First-principles data

transition-state theory on r2SCAN+rVV10 (no better than guessing on published processes) run on bare NiAl(110) versus amorphous SiO2 with 4.1 OH per nm², initial uptake of HfCl4 after the inhibitor aniline (100 Pa; a layer with a one-molecule gap in each cell wherever it stays), 10 Pa precursor partial pressure (remark: this method missed its lab check on sticking probabilities; first steps on ideal surfaces, not a film's selectivity; one patch of a glass that a learned potential made; the limits are for a further step that takes 1 s or no time; the slab has a lower form; this approach missed its lab check on selectivity; uptake on NiAl(110) is rough) finished: lower bound of log10 of the NiAl(110)-to-SiO2 uptake-rate ratio at 150 °C = -9.9, lower bound of log10 of the NiAl(110)-to-SiO2 uptake-rate ratio at 250 °C = -11.1, lower bound of log10 of the NiAl(110)-to-SiO2 uptake-rate ratio at 350 °C = -11.9, upper-bound log10 uptake-rate ratio NiAl(110)/SiO2 at 150 °C = -3.2, upper-bound log10 uptake-rate ratio NiAl(110)/SiO2 at 250 °C = -3.3, upper-bound log10 uptake-rate ratio NiAl(110)/SiO2 at 350 °C = -3.2